Compound	Symmetry	Method	Remark	Energy of mixing from GdScO3 and YScO3 in the Pnma structure [meV/atom]
GdY₃Sc₄O₁₂	Pm, no. 6	SCAN+rVV10	doubtful: it includes the strain energy of another functional's geometry	0.385